ThHf<sub>2</sub>N<sub>4</sub> [Cmcm]; r2SCAN; formation energy: -1.90 eV/atom